Task: estimate the GGA-PBEsol result for Ti2N2O (Cmc2_1, orthorhombic) (under uniaxial strain of -1% in the [100] direction).
Answer: longest distance from Ti to its first shell of neighbours 1.913 Å and mean transverse strain 0.443 %

Q: What does CHGNet 0.3.0 (machine-learned potential) give for VNbSe4 (Cmmm, orthorhombic) (biaxially strained by -1% in the (001) plane)?
A: The volume is 22.4 Å³/atom.

Task: estimate the MACE-MPA-0+D3(BJ) (machine-learned potential) result for Mg2ScGa3O8 (Cm, monoclinic) (biaxially strained by -0.75% in the (001) plane).
Answer: energy relative to the unstrained cell 0.771 meV/atom and mean in-plane stress, positive in tension -1.525 GPa

Task: estimate the GGA-PBE result for ordered Sn0.5Ge0.5 (F-43m, cubic) (remark: without LO-TO splitting).
Answer: highest zone-center phonon 217 cm-1

Q: What does SevenNet-l3i5 (machine-learned potential) give for LaRu3GeSi (P-6c2) (remark: doubtful)?
A: The formation energy is -0.57 eV/atom.

Q: What does GGA-PBE give for Na2TaNbO6 (R3, rhombohedral) (biaxially strained by +2% in the (0001) plane)?
A: The energy relative to the unstrained cell is 8.665 meV/atom and the mean in-plane stress, positive in tension is 5.364 GPa.

Task: estimate the r2SCAN+SOC result for PtCdSeTe (P4/mmm, tetragonal).
Answer: volume 22.3 Å³/atom

Task: estimate the PBE+SOC result for AuAg (Pm-3m, cubic) (remark: doubtful: it includes the strain energy of another functional's geometry).
Answer: energy relative to the CuPt type structure 35.17 meV/atom